Calculated properties

According to LDA, ScB (R3̄m, rhombohedral) has a magnetic moment per atom of 0.00 Bohr magnetons per atom.
According to r2SCAN, CsKTeO3 (P-3m1) has a magnetic moment per atom of 0.00 Bohr magnetons per atom.
At the HSE06 level, Lu2HgO2Cl4 (P-3m1) shows a theoretical minimum vertical gap between the valence and conduction bands of 3.91 eV.
According to r2SCAN, RbBr₃ (C2/m, monoclinic) has a magnetic moment per atom of 0.00 Bohr magnetons per atom.